As measured, GaAs (F-43m) has a formation enthalpy of -17 kcal/mol (298 K). We ran rev-vdW-DF2 on zinc-blende GaAs (space group F-43m) and found that its formation energy is -0.33 eV per atom.
We ran LAK on B2 RuZr and found that its net magnetic moment μ is 0.00 μB/atom.
We ran AM05 on BaMn₂Sb₂ (space group I4/mmm, no. 139) and found that its mean atomic volume is 25.4 Å³ per atom.
As measured, Mo (Im-3m) has a = 3.141 Å (bcc, 293 K). When bcc Mo is calculated with RPBE, the length of lattice vector a is 3.175 angstrom.